Calculated properties

Compound & Symmetry & Case & Method & Remark & Result \\
\hline
clean β-Si₃N₄(0001) slab & - & surface Si atom (bonded to 3 N, and to Cl of the adsorbate; 0.3 Å below the adsorbate-free surface's top heavy atom; one of 3 alike) beside reacted AlCl3 (split into Al (on N) and 3 × Cl (on Si)), adsorbate coverage of 0.67 per nm² & r2SCAN on r2SCAN+rVV10 geometries & the surface is metastable, as it has a lower form; other products may be lower & Bader charge on Si in the ground state 3.02 e; q_Bader(Si) with the core hole (hole charge included) 2.81 e \\
pristine (0001) facet of Ru & - & ordered monolayer of the thiol C2H6S (R-SH → RS* + ½ H2, R = ethyl) & BEEF-vdW on rev-vdW-DF2 geometries & not checked against measurements; a small difference, which magnifies errors & reaction energy per additional molecule as coverage goes from 3.97 to 4.54 nm⁻² (negative if favourable) -1.7 eV; reaction energy per additional molecule as coverage goes from 4.54 to 5.29 nm⁻² (negative if favourable) -1.8 eV \\
dissociation of adsorbed Nb(CH₃)₂Cl into adsorbed Nb(CH₃)Cl and CH₃ on the Si-terminated NbSi₂(101̄2) surface & - & - & harmonic transition-state theory on rev-vdW-DF2 & this method missed its lab check on barriers & log10 of the backward rate constant in site⁻¹ s⁻¹ at 300 °C and unit coverages 3.2 \\
aqueous [Pt(C₂H₃O₂)(H₂O)₃]⁺ ion & - & square planar, singlet, ligand bound by 1 carboxyl O; ligand, in any protonation state: acetate & B3LYP-D4/C-PCM with no outer waters & - & largest harmonic wavenumber 3765 cm^-1 \\
(101) face of α-cristobalite (SiO₂) bearing 4.9 single silanols (≡Si–OH) per square nanometre & - & reaction O-AlMe2* + OH → O-AlMe(CH2)* + H2O (hydrogen abstraction by a radical; following O-H* + AlMe3 → O-AlMe2* + CH4; the grafted Al is bonded to one O and one OH of the surface), 1.63 nm² surface cell & RPBE//r2SCAN+rVV10 & not checked against measurements & energy of the separated products relative to the separated reactants -0.91 eV; reaction energy from isolated reactants to adsorbed products (before desorption) -0.92 eV; desorption energy of the gas-phase product 0.01 eV \\
the gas-phase ligand exchange WF6 + SiCl4 → WClF5 + SiCl3F & - & - & transition-state theory with Eckart tunneling on PW6B95-D3(BJ)//ωB97X-D3(BJ) & not checked against measurements & base-10 logarithm of the limiting high-pressure rate constant k_∞ in cm³ molecule⁻¹ s⁻¹ at 100 °C -32.8; base-10 logarithm of the limiting high-pressure rate constant k_∞ in cm³ molecule⁻¹ s⁻¹ at 200 °C -28.9; base-10 logarithm of the limiting high-pressure rate constant k_∞ in cm³ molecule⁻¹ s⁻¹ at 300 °C -26.4; base-10 logarithm of the limiting high-pressure rate constant k_∞ in cm³ molecule⁻¹ s⁻¹ at 400 °C -24.6 \\
Si(111) with one Cl bonded to every outermost Si atom & - & etch step Cl(g) → Cl (on the site's own Si), with the surface's Si-Si and Si-Si (the named bond) parted (the first reaction of Cl• near the Si-Si back bond of (*Si)2SiCl2; once the site has reacted with 1 Cl2), surface unit cell of 1.15 nm² & r2SCAN+rVV10 & this method missed its lab check on barriers; an adsorbed atom starts beneath the surface; another bond may react more easily; includes the strain of a crowded layer; semilocal DFT tends to lower or remove radicals' barriers & E_a from the adsorbed state 0.28 eV \\
amorphous Ga-Zn mixed oxide with a molar Ga-to-Zn ratio of 1:5 & - & O atom (neighbours Zn at 1.83 Å (which has 3 O), Zn at 1.89 Å (5 O), Zn at 1.94 Å (4 O); 3.22 Å from the defect) at an O vacancy (charge +2; the missing O was bonded to 4 Zn; nearest metals Zn at 2.3 Å, Zn at 2.7 Å, Zn at 2.8 Å, Zn at 3.4 Å and Zn at 3.7 Å) & r²SCAN & not checked against measurements; a learned potential made the glass; without the cell's charged background, about 0.2 eV higher per unit of positive charge; with the core hole its sign may differ & initial-state O 1s core-level shift (CLS) from the mean O binding energy in the defect-free film -0.83 eV; ΔE_B(O 1s, initial state) with respect to the same site in the defect-free cell -1.17 eV \\
rutile TiO₂ supercell (8 formula units) with 4 Ce substituting for Ti & - & stress-free P1 structure, one SQS configuration & HSE06 on r2SCAN+rVV10 geometries & not checked against measurements; the rutile cell is partly reconstructed & calculated energy gap 3.28 eV \\
gas-phase dissociative electron attachment e⁻ + Rh(NMe2) → Rh⁻ + NMe2 & - & - & r2SCAN-D4//ωB97X-D3(BJ) & not checked against measurements; an atom's spin-orbit lowering may be too small & thermochemical onset at 0 K 1.24 eV \\
vapor-phase elimination of atomic Cl from SiClBrI to give SiBrI & - & - & r2SCAN-D4//ωB97X-D3(BJ) & not checked against measurements & 0 K bond dissociation energy 3.17 eV \\
coherently strained AlAs on GaAs(001) & - & int. 1 & HISS & not checked against measurements & conduction band offset (CBM of AlAs less that of GaAs) 0.10 eV \\
diamond-cubic germanium & Fd3̄m & (Si_Ge + Oᵢ) complex, experimental lattice constants, q = 0 & r²SCAN & such values missed their lab check; one k-point can split like atoms by about 0.3 eV & Ge 2p binding energy shift from the defect-free crystal in the initial-state approximation, for one atom 2.5 Å from the defect centre (lower value of 2 site types at this distance) -0.30 eV; initial-state Ge 2p core-level shift (CLS, binding-energy scale) from pristine bulk for one atom in the shell 2.5 Å from the defect center, higher in value of the shell's 2 site classes -0.06 eV; Ge 2p binding-energy shift from the defect-free crystal in the initial-state approximation (average of 2 atoms 2.8 Å from the defect center) -0.21 eV; initial-state shift in Ge 2p core-electron binding energy (ΔCEBE) from its perfect-crystal value, for a single atom 3.7 Å from the defect center 0.05 eV; germanium 2p initial-state chemical shift in binding energy, referenced to the perfect lattice and averaged over the 2 atoms in the lower-valued of 2 distinct sets lying 3.8 Å from the centre of the defect -0.14 eV; initial-state Ge 2p core-level shift (CLS, binding-energy scale) from pristine bulk for one atom in the shell 3.8 Å from the defect center, higher in value of the shell's 2 site classes 0.04 eV \\
gas-phase dissociative electron attachment e⁻ + PH2(tBu) → PH2 + tBu⁻ & - & - & PBE0-D3(BJ)//ωB97X-D3(BJ) & not checked against measurements & thermochemical onset at 0 K 2.85 eV \\
titanium disilicide & Fddd & La diffusion by exchange with a vacancy, replacing silicon, paired with a vacancy on the Si sublattice, a shortest and c longest axis, rich limits from elemental solids or vacancy formation energy falling to zero, secondary compounds ignored & RPBE on r2SCAN geometries & the same calculation in r2SCAN missed its lab check; may not be converged with the cell's size; diffusion in real samples may be far faster & activation energy of diffusion with equilibrium vacancies, Ti-rich 1.79 eV; activation energy of diffusion with equilibrium vacancies, Si-rich 2.56 eV \\
Ta₃Be₂ & P4/mbm & - & r²SCAN & not checked against measurements; the phonons aren't converged & a-axis ρ₀λ figure of merit in the constant-mean-free-path approximation 11.7 ×10⁻¹⁶ Ω m²; product of bulk resistivity and electron mean free path for current along c, with constant mean free path 6.91 ×10⁻¹⁶ Ω m²; directionally averaged resistivity–mean free path product, constant-λ approximation 9.50 ×10⁻¹⁶ Ω m² \\
amorphous Al₂O₃ film on a β-Ga₂O₃(2̄01) substrate & - & O atom (bonded to 1 H at 1.07 Å and 3 Ga at 1.92 to 2.09 Å; bonded to the added H; 3.7 Å into the β-Ga2O3 from the interface) at an O vacancy with added H (charge +3; 4.6 Å into the β-Ga2O3 from the interface) in a stack & r2SCAN ΔSCF on HSE06 geometries & atoms' shifts narrowly missed their lab check; one small model of the interface; the glass has partly ordered; includes a wider rearrangement of the stack; atoms move off their sites; the passivant doesn't stay bonded at the defect & core-level O 1s binding-energy shift (relative to the mean line inside the β-Ga2O3 without the defect) 2.45 eV \\
an isolated pair of neutral Ge and Bi atoms & - & lowest electronic state found, relative to the separate atoms & scalar-relativistic r2SCAN & not checked against measurements; lacks spin-orbit coupling, which matters here & V(r = 1.8 Å) 4.332 eV; V(r = 2 Å) -0.113 eV; V(r = 2.2 Å) -1.813 eV \\
the gas-phase dissociation IrOCl4⁺ (rearranged) → IrCl4⁺ + O & - & - & ωB97M-V//ωB97X-D3(BJ) & not checked against measurements & dissociation energy (T = 0 K) 2.26 eV \\
gamma-indium(II) selenide & R3m & Siᵢ defect & DD-RSH-CAM & a lower state may be missing; this method missed its lab check & transition level (+2/0) above E_v 0.88 eV; transition level (+2/0) below E_c 0.56 eV \\
InGaZnO4 & P2/m & Si on Ga's site next to interstitial O, with its cations ordered, in its lowest form at each charge & DD-r2SCAN & the pair may not be bound; not checked against measurements & Ω_rel for q = +2 with E_F at the valence-band maximum 10.3 Å³; relaxation volume (charge state +2, electron reservoir at the CBM) 17.6 Å³ \\
amorphous mixed oxide of indium, gallium and zinc in the atomic proportions 10:1:1 & - & O atom (bonded to 4 In at 2.09 to 2.25 Å), undefected host, quenched structure no. 3 & LAK on r2SCAN geometries & such values missed their lab check; a learned potential made the glass & ¹⁷O C_Q -2.68 MHz \\
vacancy-compensated Nd-doped Hf₀.₅Zr₀.₅O₂ (monoclinic, P21/c) with 18.8% Nd on cation sites and 4.69% vacancies on O sites & - & fully relaxed, single Hf₁₃Zr₁₃Nd₆O₆₁ SQS & r2SCAN+rVV10 & a more distorted form of the stress-free monoclinic phase is lower & mean static k value at fixed strain 18.9; lowest principal static dielectric constant at constant strain 16.7; middle principal static relative permittivity at fixed strain 19.4; ε_max^S (static, largest principal value) 20.7 \\
4H-carborundum & - & Mnᵢ defect, 4H, q = +1, without phonon-carrier scattering, isotropic average & PBEsol (partly with r2SCAN force constants) + T-matrix and Boltzmann transport & the same calculation in r2SCAN missed its lab check on dopants that give free carriers; the defect's scattering is probably a little low & lattice contribution to the thermal conductivity at 300 K with 1 × 10¹⁷ defects per cm³ 425 W/mK; k_L (300 K, defect conc. 1e18 cm⁻³) 418 W/mK; 300 K lattice thermal conductivity at a defect density of 1E19 cm-3 369 W/mK; phononic thermal conductivity at 300 K with 1 × 10²⁰ defects per cubic centimeter 211 W/mK; k_L (300 K, defect conc. 1e21 cm⁻³) 81.6 W/mK \\